1. CdHgS2 in R3m, +1% uniaxial strain along [11-20], other dimensions held: PBE (remark: doubtful: the gap is so narrow that the bands may be crossed or inverted) calculated direct gap Eg,dir 0.105 eV
2. LuYLa2O6 in Pm, #6, -0.8% biaxial strain in the (100) plane: HSE06 calculated direct gap Eg,dir 5.656 eV
3. zirconium(IV) silicate in Cmmm, #65: HSEsol calculated direct gap Eg,dir 3.010 eV
4. ZnTlY3P4 in P-43m, #215, +1.6% biaxial strain in the (001) plane: HSE06@PBE calculated direct gap Eg,dir 2.188 eV
5. Sn2SiGeO8 in Pmmm, #47: PW91 calculated direct gap Eg,dir 1.116 eV
6. ordered GaTe0.75Se0.25 in P3m1, #156, +2% uniaxial strain along [0001]: HSE06@PBE calculated direct gap Eg,dir 1.056 eV
7. lead(II) tellurite in P2_1/m, #11, +1% uniaxial strain along [010]: r2SCAN+rVV10 calculated direct gap Eg,dir 2.591 eV
8. SnGeSi2O8 in Cmm2: GW (G0W0 from PBE) calculated direct gap Eg,dir 4.703 eV
9. Ba3ZrSn2O9 in P-3m1: PBE calculated direct gap Eg,dir 2.841 eV
10. SrTiO3 in P63/mmc: PBEsol0 (remark: doubtful: differences from other cells or methods may come from unequal k-meshes, smearings or other settings) calculated direct gap Eg,dir 4.028 eV [experimental value: SrTiO3 (cubic perovskite): smallest direct gap 3.75 eV (Γ-Γ)]
11. BiSbSe3 in Cc, #9, -1% biaxial strain in the (100) plane: HSE06@PBE calculated direct gap Eg,dir 1.595 eV
12. In2AgLiTe4 in I-4, #82: r2SCAN+D3(BJ) calculated direct gap Eg,dir 1.321 eV